Formula; System; Method; Remark; Infrared intensity (per cell, field normal to the surface) [km/mol]
clean Ag(111) surface; "band of the antisymmetric deformation of CH3 bonded to N (mixed with the antisymmetric deformation of CH3 bonded to Si; the lower in wavenumber of 2 such; 2 modes per cell) at the reacting site after the step SiMe3(NMe2) → SiMe3* + NMe2*, lateral cell size 1.2 nm²"; DFT-PBEsol; "not checked against measurements; the product may have lower forms"; 0.5